| crystal | symmetry | system | method | remark | result | experimental value |
|---|---|---|---|---|---|---|
| alpha-TeVO₄ | - | under biaxial strain of +0.5% in the (100) plane | DFT-PBEsol | - | largest spin moment on one atom 0.986 μB; energy relative to the unstrained cell 0.275 meV/atom; mean in-plane stress, positive in tension 0.934 GPa | - |
| Mg₂MnIBr₅ | Cm, #8 | antiferromagnetic order between adjacent (010) planes | DFT-r2SCAN | - | largest spin moment on one atom 4.594 μB | - |
| Sr₂CoGa₂O₆ | C2/m, #12 | - | DFT-HSE06 | - | largest spin moment on one atom 2.730 μB | - |
| La₂CrAlO₆ | P4/mmm, #123 | keeping the Ac₂CrAlO₆ lattice | r²SCAN+rVV10 | - | largest spin moment on one atom 2.478 μB | - |
| Ca₅MgIr₂O₁₂ | P1, #1 | - | DFT-HSE06 | - | largest spin moment on one atom 1.745 μB | - |
| C₁₂H₁₀CuN₁₂ | P1̄, #2 | - | DFT-r2SCAN | - | largest spin moment on one atom 0.680 μB | - |
| Cs₂RbCoO₆ | Fm3̄m, #225 | - | DFT-r2SCAN | - | largest spin moment on one atom 1.603 μB | - |
| C₅H₁₀N₂NiO₈ | P1̄, #2 | pressurized to 2 GPa | DFT-HSE06 | - | largest spin moment on one atom 1.756 μB | - |
| Mg₂ZrMnN₄ | P2/m, #10 | - | LAK | - | largest spin moment on one atom 3.015 μB | - |
| PbMoF₆ | P312, #149 | [0001] axis strained uniaxially by -1.5% | DFT-PBEsol | - | largest spin moment on one atom 1.648 μB; energy relative to the unstrained cell 0.211 meV/atom; uniaxial stress, positive in tension -0.435 GPa | - |
| C8H20AsLiO4 | C2/c | at 9 GPa | r²SCAN+D3(BJ) | doubtful: the result may have an error that comes from the set-up or the analysis | largest spin moment on one atom 0.817 μB | - |
| perovskite potassium trifluoronickelate | Pm3̄m, #221 | - | PBEsol+U | - | largest spin moment on one atom 1.745 μB | ordered moment 2.2 μB (cubic, for Ni, 4.2 K) |
| Pb₄MnSe₂Te₃ | I4mm, #107 | under biaxial strain of +2.4% in the (001) plane | WC | not the ground state | largest spin moment on one atom 4.622 μB | - |
| Sr2LuFeO6 | Fm-3m | - | DFT-HSE06 | not the ground state | largest spin moment on one atom 2.833 μB | - |
| MnO | Cm | at 2 GPa | DFT-HSE06 | - | largest spin moment on one atom 4.440 μB | MnO (Fm-3m) at ambient pressure: ordered moment 4.79 μB (for Mn) |
| FeTlO3 | R-3 | +2.25% shear strain between [1-100] and [11-20] | DFT-r2SCAN | - | largest spin moment on one atom 2.417 μB; energy relative to the unstrained cell 1.108 meV/atom; shear stress 1.062 GPa | - |